Simulation summary

formula & method & smallest cross-interface atomic separation [Å] & dipole-induced potential shift at the interface [eV] \\
\hline
P63/mmc AuSn(10-11) on Fm-3m NaBr(100) & r²SCAN+rVV10 & 2.78 & 0.779 \\